Computed values

KAl3O5 in P2_12_12_1 / derived from the study of a defect (r²SCAN, against HSE06's band edges), and from the study of self-trapping (r²SCAN, with the carrier's self-interaction removed) / energy to replace an electron hole with H⁺: -1.22 eV
NaGaSiO4 in R3 / derived from the study of a defect (r²SCAN, against HSE06's band edges), and from the study of self-trapping (r²SCAN, with the carrier's self-interaction removed) / energy to replace an electron hole with H⁺: -1.26 eV
Zn2TiO4 in Imma, interstitial H / derived from the study of a defect (r²SCAN, against HSE06's band edges), and from the study of self-trapping (r²SCAN, with the carrier's self-interaction removed) / energy to replace an electron hole with H⁺: -0.86 eV
LiGaZrSn2Ta2O13 in C2221 / derived from the study of a defect (r²SCAN, against HSE06's band edges), and from the study of self-trapping (r²SCAN, with the carrier's self-interaction removed) / energy to replace an electron hole with H⁺: -1.67 eV
Sr2BiVO6 in Cmc2_1, hydrogen in an interstitial position (H_{i}) / derived from the study of a defect (r²SCAN, against HSE06's band edges), and from the study of self-trapping (r²SCAN, with the carrier's self-interaction removed) / energy to replace an electron hole with H⁺: -0.74 eV
Ga2Si2O7 in C2/c / derived from the study of a defect (r²SCAN, against HSE06's band edges), and from the study of self-trapping (r²SCAN, with the carrier's self-interaction removed) / energy to replace an electron hole with H⁺: -1.47 eV
NdVO4 in P2_1/c / derived from the study of a defect (r²SCAN, against HSE06's band edges), and from the study of self-trapping (r²SCAN, with the carrier's self-interaction removed) / energy to replace an electron hole with H⁺: -1.84 eV
Ba2WO5 in Pnma, hydrogen in an interstitial position (H_{i}) / derived from the study of a defect (r²SCAN, against HSE06's band edges), and from the study of self-trapping (r²SCAN, with the carrier's self-interaction removed) / energy to replace an electron hole with H⁺: -1.19 eV
HfTiO4 in P2/c / derived from the study of a defect (r²SCAN, against HSE06's band edges), and from the study of self-trapping (r²SCAN, with the carrier's self-interaction removed) / energy to replace an electron hole with H⁺: -1.83 eV
Li2Ga2TiGeO8 in P2_12_12_1 / derived from the study of a defect (r²SCAN, against HSE06's band edges), and from the study of self-trapping (r²SCAN, with the carrier's self-interaction removed) / energy to replace an electron hole with H⁺: -1.37 eV
ZrTa2O7 in Pnna / derived from the study of a defect (r²SCAN, against HSE06's band edges), and from the study of self-trapping (r²SCAN, with the carrier's self-interaction removed) / energy to replace an electron hole with H⁺: -1.92 eV
Sc2Mo3O12 in R-3c / derived from the study of a defect (r²SCAN, against HSE06's band edges), and from the study of self-trapping (r²SCAN, with the carrier's self-interaction removed) / energy to replace an electron hole with H⁺: -1.69 eV